Simulation summary

Calculations on In2AlTe4 in I-4 with DFT (PBEsol) yield an energy of formation of -0.24 eV per atom. Calculations on C18H10Te4 in P-1 with rVV10 yield an energy of formation of 0.12 eV per atom. Calculations on PbHgS2 in P4/mmm with PET-MAD-S 1.6 (machine-learned potential) yield an energy of formation of -0.36 eV per atom. Calculations on NaAlSe2 in I-42d with PET-MAD-S 1.6 (machine-learned potential) yield an energy of formation of -1.23 eV per atom.